When a B atom occupying a C lattice site in Ac1 C1 F1 N2 (P21/m) (1 in every 6 substituted) is calculated with PBEsol, the substitution energy is 1.10 eV.